| Compound | Space group | System | Theory | Remark | Result |
|---|---|---|---|---|---|
| GaAl3Ru4V4Nb4 | P-43m | in the unit cell of Nb4Mn4Ru4Al3Ga | HSE06 hybrid DFT | - | largest spin moment on one atom 2.431 μB |
| LuTaO4 | Cmc21 | +2% uniaxial strain along [001] | DFT (PBEsol) | - | hole mass (harmonic mean over directions) 1.933 m_e; energy relative to the unstrained cell 3.167 meV/atom; uniaxial stress, positive in tension 4.151 GPa |
| IrTiO3 | R-3m | - | r2SCAN meta-GGA | doubtful: it relaxed to a cell whose proportions differ from the given one's by over 8% | formation energy -0.80 eV per atom |
| Cs2Ba2AsSb | P4mm | - | SCAN+rVV10 | - | calculated band gap 1.35 eV |
| 1T-vanadium ditelluride | - | - | LDA+SOC | - | net magnetic moment 0.13 μB per atom |
| ordered AlAs0.75Sb0.25 | R3m | uniaxial [0001] strain of +2% | DFT (PBEsol) | - | calculated smallest direct gap 0.540 eV |
| Mg6Ba5 | P-6m2 | - | PET-OMat-S (machine-learned potential) | - | elastic constant C44 4.55 GPa; Poisson's ratio (Hill average) 0.330; longitudinal speed of sound in a polycrystal 2.725 km/s; transverse speed of sound in a polycrystal 1.374 km/s; elastic Debye temperature 133.8 K |
| Pb2Sr3Ba3SbGe3 | C2 | (010) in-plane biaxial strain of +1% | r2SCAN meta-GGA | - | lattice constant a 10.41 Å; lattice constant b 12.19 Å; lattice constant c 6.839 Å; density 5.594 g/cm³; mean distance to the nearest neighbour 3.192 Å; shortest distance from Ge to its first shell of neighbours 2.894 Å |
| Ni3In | P63/mmc | - | DFT-LDA | - | net magnetic moment 0.12 μB per atom |
| Al5Rh | P4/mmm | - | PET-OMat-S (machine-learned potential) | - | shear modulus (Hill average) 35.29 GPa; Young's modulus (Hill average) 94.01 GPa; elastic constant C11 172.3 GPa; elastic constant C12 54.86 GPa; elastic constant C13 60.43 GPa; elastic constant C33 144.5 GPa |
| Sn3Ag4Se8 | R-3m | (11-20) in-plane biaxial strain of -2.4% | DFT (PBEsol) | - | density of states within about 0.4 eV of the Fermi level 0.314 states/eV per atom; energy relative to the unstrained cell 7.946 meV/atom; mean in-plane stress, positive in tension -2.080 GPa |
| C4H4TlI3N2 | P-1 | uniaxial [010] strain of -0.75% | PBE0+SOC | - | calculated band gap 3.37 eV |